First-principles data

According to DFT-PBEsol, a Cr-for-Ga substitution (Cr_Ga) in β-gallium oxide (octahedral Ga site, charge +1, 2 unpaired electrons) (remark: its small supercell probably lowers the symmetry) has a distance from Cr to O (the nearest O) of 1.85 Å, a distance from Cr to O (the 2nd to 3rd nearest O) of 1.87 Å, a distance from Cr to O (the 4th nearest O) of 1.97 Å and a distance from Cr to O (the 5th to 6th nearest O) of 2.02 Å.